| compound | space group | method | hole conductivity effective mass (directional harmonic mean) [m₀] |
|---|---|---|---|
| Al₃NO₃ | R3̄m | PBEsol+U | 1.002 |